DFT results

Crystal & Space group & System & Functional & Result \\
\hline
Y4TeSe2 & #166 & P dopant on a Se site, 12.5% P doping & DFT (r2SCAN) & N(E) within ~0.4 eV of EF 0.570 states/eV per atom \\
Y4RuIr2 & #166 & - & OFR2 & N(E) within ~0.2 eV of EF 0.491 states/eV per atom \\